BaSrGdNbO6 [P-1]; r²SCAN; net magnetic moment μ 0.70 μB/atom